Calculated properties

Q: What does r2SCAN meta-GGA give for TiSi2 on GaSb(110)?
A: The interface energy per unit area is 1.28 J/m^2.

Q: What does r2SCAN meta-GGA give for hexagonal InTi4N3 in P6_3/mmc, #194?
A: The mass per unit volume is 6.12 g cm⁻³, the formation energy ΔEcp relative to the most competing phases is -14 meV per atom, the cohesive energy Ec is 6.03 eV per atom and the density of states at the Fermi level is 0.23 per eV per atom.

Q: What does r2SCAN+rVV10 give for P42/mnm GeO2(100) on P42/mnm TiO2(110), fit 3?
A: The work of separation is 0.399 J/m^2, the closest atomic contact across the interface is 2.02 angstrom and the interface dipole is 0.727 eV.

Q: What does r2SCAN+rVV10 with HSE06 band edges give for a film of cubic hafnium oxide (111) on germanium(111)?
A: The valence band offset Ev(HfO2) − Ev(Ge) is -3.44 eV and the conduction band offset Ec(HfO2) − Ec(Ge) is 1.32 eV.
As measured, the interface of Ge with HfO2 has a valence band offset of 3 eV (Ge's edge is the higher, film, oxide grown by MOCVD, internal photoemission) and a conduction band offset of 2 eV (HfO2's edge is the higher, MOCVD film, internal photoemission).